DFT results

Task: estimate the r2SCAN+rVV10 result for the reaction O-H* + HfCl4 → O-HfCl3* + HCl at a full inhibitor layer of (tert-butyl)(dimethylamino)dimethylsilane (bound by SiMe2(tBu)(NMe2) + H* → SiC6H15* + C2H7N; 2.1 per nm²) on amorphous SiO2 with 4.1 OH per nm² (1.45 nm² cell) (remark: one patch of a glass that a learned potential made; the slab has a lower form).
Answer: transition-state Bader charge of the reacting O atom -1.48 e, transition-state Bader charge of the reacting H atom 0.48 e, transition-state Bader charge of the reacting Hf atom 2.50 e and transition-state Bader charge of the reacting Cl atom -0.51 e

Q: What does transition-state theory on r2SCAN+rVV10 give for the reaction TaCl5 → TaCl4* + Cl* at a full inhibitor layer of (dimethylamino)trimethylsilane (bound by SiMe3(NMe2) → SiC5H14N* + ½ H2; 1.9 per nm²), less one molecule per cell, on Ru (0001), bare (supercell area 1.57 nm², p_gas = 10 Pa) (remark: not checked against measurements; an unconfirmed saddle; the product can fall back, so it assumes a further step that takes 1 s; with estimated vibrations)?
A: The log10(r_net / s⁻¹) per site at 250 °C, competing reactions neglected is 1.0, the log10(r_net / s⁻¹) per site at 400 °C, competing reactions neglected is 0.9 and the log10(r_net / s⁻¹) per site at 550 °C, competing reactions neglected is 0.8.